Computed values

r2SCAN predicts that rhombohedral Ba2BiGdO6 [R-3] has a volume of 16.2 Å³/atom.